formula	symmetry	functional	result
Nb6Sr2BaF20	Cc, monoclinic	r²SCAN	G 17 GPa; E-modulus 44 GPa
CaBeI4	P21/c	r2SCAN+rVV10	net magnetization 0.00 μ_B/atom
Rh2NiV5	P-4m2, tetragonal	r²SCAN	calculated density 8.24 g/cm^3; cohesive energy 5.15 eV atom⁻¹; DOS(EF) 0.762 per eV per atom
Al16O23	P1, triclinic	r2SCAN+rVV10	E_f -3.22 eV atom⁻¹
Ca10AgO2(PO4)6	P-3	r²SCAN	maximum local magnetic moment 0.24 μ_B; μ0M 0.00 T; min(E_non-FM) − EFM -6 meV per magnetic atom
SnHgLi2Se4	Pmn21, orthorhombic	r2SCAN+rVV10	net magnetization 0.00 μ_B/atom
AlCuLi	P3m1, trigonal	r²SCAN	E_f -0.24 eV atom⁻¹
AlZn2CuTe4	I-42m, tetragonal	HSE06 with spin-orbit coupling	ΔEg (smallest vertical gap minus band gap, HSE06 with SOC) 0.00 eV; spin–orbit lowering of the HSE06 gap Eg 0.25 eV